DFT results

[r²SCAN] Ir2Hg2B [Cmcm]: magnetic moment per atom = 0.00 μB per atom
[r2SCAN, against HSE06's band edges] tellurium pentoxide (Te2O5) [No. 4], tantalum dopant on a tellurium site: acceptor energy level E_A measured from the top of the valence band = 0.91 eV, depth of the deepest CTL from the closest band edge = 0.91 eV, peak emission energy E_em of the defect = 1.31 eV, defect capture barrier E_b (classical) = 0.46 eV